Calculations on Ni2Co3Ru5 (space group Amm2) with DFT-r2SCAN yield a net magnetic moment of 0.72 μB/atom.
With DFT-PBEsol, we obtain for B1 uranium antimonide(001) surface (18.3 Å film) a net magnetic moment of 1.35 μB/atom.
With r²SCAN+rVV10, we obtain for the (11-20) surface of CsNiBr3 (space group P63/mmc) (14.8 Å film) a net magnetic moment of 0.40 μB/atom.
With DFT-HSE06, we obtain for Rb2VSe5(001) surface (space group #5) (14.8 Å film) (remark: not the ground state) a net magnetic moment of 0.04 μB/atom.
Calculations on LuVO3 perovskite(100) surface (5.5 Å film) with HSEsol yield a net magnetic moment of 0.40 μB/atom.
Calculations on rock-salt neptunium nitride with DFT (LDA) yield a net magnetic moment of 1.30 μB/atom. Experiment gives NpN (Fm-3m) a saturation moment per atom of 0.7 μB (NaCl type).
With DFT-r2SCAN, we obtain for a slab cut parallel to the (101) plane of ZrTiAg (about 10 Å thick, with Li for the outermost Ag) a net magnetic moment of 0.25 μB/atom.
Calculations on the (110) surface of MnIr4 (space group I4/m) (12.7 Å film) with DFT-PBEsol (remark: not the ground state) yield a net magnetic moment of 0.50 μB/atom.
With DFT-PBEsol, we obtain for GdCd2(11-20) surface (space group #191) (4.9 Å film) a net magnetic moment of 2.56 μB/atom.
Calculations on Fe8Co2Si(001) surface (space group #12) (11.9 Å film) with DFT-r2SCAN yield a net magnetic moment of 2.31 μB/atom.
With DFT-HSE06, we obtain for MnAl2 (space group #70) a net magnetic moment of 0.82 μB/atom.
With SCAN+rVV10, we obtain for ZrMnGe(010) surface (space group #62) (5.6 Å film) a net magnetic moment of 0.92 μB/atom.
Calculations on the (11-20) surface of Cs2NaFeH6 (space group P-3m1) (12.3 Å film) with DFT-PBEsol yield a net magnetic moment of 0.10 μB/atom.
With DFT-HSE06, we obtain for LaCrF6(001) surface (space group #225) (12.6 Å film) a net magnetic moment of 0.38 μB/atom.
With DFT (LDA), we obtain for MnNiP(100) surface (space group #129) (8.4 Å film) a net magnetic moment of 1.08 μB/atom.
Calculations on Co3Zn (space group #187) with HSE12s (remark: doubtful: the cells may be in different spin or electronic states, so their differences needn't come from the stated change) yield a net magnetic moment of 1.45 μB/atom.
With DFT-PBEsol, we obtain for the (100) surface of VFe2Pt2 (space group C2/m) (8.9 Å film) (remark: doubtful) a net magnetic moment of 0.84 μB/atom.
With DFT-HSE06, we obtain for a slab cut parallel to the (100) plane of CaCo4As2 (about 14 Å thick (on the ordered crystal's own axes), with P for the outermost As) (remark: doubtful: the cells may be in different spin or electronic states, so their differences needn't come from the stated change) a net magnetic moment of 0.97 μB/atom.
With rMS-RPBEl, we obtain for Ca2V3O8 (space group C2/m) a net magnetic moment of 0.23 μB/atom.
With vdW-DF2, we obtain for MoCoGa (space group I4mm) a net magnetic moment of 0.10 μB/atom.
With DFT-r2SCAN, we obtain for the (110) surface of Ni (space group Fm-3m) (6.1 Å film) a net magnetic moment of 0.76 μB/atom.
With rMGGAC, we obtain for FrCrSe2(11-20) surface (space group #160) (7.7 Å film) (remark: doubtful) a net magnetic moment of 0.00 μB/atom.
With HSE12s, we obtain for La3Mn2N5(010) surface (space group #71) (3.7 Å film) (remark: not the ground state) a net magnetic moment of 0.80 μB/atom.
With DFT-PBEsol, we obtain for Co4Ni5Cu (space group Cm) a net magnetic moment of 0.96 μB/atom.
Calculations on VGaO3(010) surface (space group #63) (12.1 Å film) with DFT-r2SCAN (remark: not the ground state) yield a net magnetic moment of 0.40 μB/atom.
Calculations on MnFeCo4Ni8 (space group #8) with DFT-r2SCAN yield a net magnetic moment of 1.38 μB/atom.
Calculations on Cs2IrCl4IBr (space group #107) with DFT-r2SCAN yield a net magnetic moment of 0.11 μB/atom.
With WC, we obtain for Mn2Sn3O8(100) surface (space group #12) (10.0 Å film) a net magnetic moment of 0.77 μB/atom.
Calculations on the (110) surface of CoPt2 (space group I4/mmm) (5.7 Å film) with DFT-HSE06 yield a net magnetic moment of 1.06 μB/atom.
Calculations on Mn2CoSn(110) surface (space group #216) (8.4 Å film) with optPBE-vdW (remark: doubtful: the cells may be in different spin or electronic states, so their differences needn't come from the stated change) yield a net magnetic moment of 1.98 μB/atom.
With PBEsol+SOC, we obtain for PuOs2Si2(100) surface (space group #139) (8.2 Å film) a net magnetic moment of 0.91 μB/atom.
Calculations on Fe5Ga (space group #12) with DFT-HSE06 yield a net magnetic moment of 2.27 μB/atom.